Simulation summary

At the HSE06 on r2SCAN+rVV10 geometries level, AlN with dual cation substitution by Ca (8.33%) and Zr (8.33%) in the layered-hexagonal (h-BN-type) phase, layers held planar (epitaxially strained to the (0001) plane of the wurtzite phase at 0% biaxial strain, single Al40Ca4Zr4N48 SQS) (remark: not checked against measurements) shows a highest filled level relative to the wurtzite film's (aligned at the anions) of 0.85 eV and a lowest empty level relative to the wurtzite film's (aligned at the anions) of 0.04 eV.

According to HSE06 on r2SCAN+rVV10 geometries, AlN with dual cation substitution by Ca (8.33%) and Ti (8.33%) in the layered-hexagonal (h-BN-type) phase, layers held planar (epitaxially strained to the (0001) plane of the wurtzite phase at +3% biaxial strain, single Al40Ca4Ti4N48 SQS) (remark: not checked against measurements) has a highest filled level relative to the wurtzite film's (aligned at the anions) of 0.73 eV and a lowest empty level relative to the wurtzite film's (aligned at the anions) of -0.02 eV.